{"compound": "ordered RhGa0.2Al0.8", "space_group": "P4/mmm", "method": "r2SCAN", "ρλ along the worst axis [×10⁻¹⁶ Ω m²]": 19.2}
{"compound": "TiIr2Ga2", "space_group": "Pmmn", "method": "r2SCAN", "ρλ along the worst axis [×10⁻¹⁶ Ω m²]": 28.1}
{"compound": "yttrium rhodium carbide (Y6Rh2C)", "space_group": "P21/c", "method": "r2SCAN", "ρλ along the worst axis [×10⁻¹⁶ Ω m²]": 47.5}
{"compound": "In5SnBi2 intermetallic", "space_group": "Pbam", "method": "r²SCAN+rVV10", "ρλ along the worst axis [×10⁻¹⁶ Ω m²]": 14.6}
{"compound": "Ba3Au8Bi3", "space_group": "C2/m", "method": "r²SCAN+rVV10", "ρλ along the worst axis [×10⁻¹⁶ Ω m²]": 48.6}
{"compound": "yttrium nickel phosphide (YNi5P3)", "space_group": "Cmcm", "method": "r2SCAN", "ρλ along the worst axis [×10⁻¹⁶ Ω m²]": 22.2}
{"compound": "Nb5W intermetallic", "space_group": "Cmmm", "method": "r2SCAN", "ρλ along the worst axis [×10⁻¹⁶ Ω m²]": 6.01}
{"compound": "Cs5Cd2Tl11 intermetallic", "space_group": "Amm2", "method": "r2SCAN", "ρλ along the worst axis [×10⁻¹⁶ Ω m²]": 527}
{"compound": "Mn3Co intermetallic", "space_group": "P4/mmm", "method": "r2SCAN", "ρλ along the worst axis [×10⁻¹⁶ Ω m²]": 12.8, "transport spin polarization [%]": 28}
{"compound": "Ca3In2Ga9", "space_group": "Immm", "method": "r2SCAN", "ρλ along the worst axis [×10⁻¹⁶ Ω m²]": 19.4}
{"compound": "Y3Co2B2N3", "space_group": "I4/mmm", "method": "r2SCAN", "ρλ along the worst axis [×10⁻¹⁶ Ω m²]": 66.8, "transport spin polarization [%]": 6}
{"compound": "barium titanium sulfide (BaTi4S8)", "space_group": "R-3m", "method": "r2SCAN", "ρλ along the worst axis [×10⁻¹⁶ Ω m²]": 816, "transport spin polarization [%]": 12}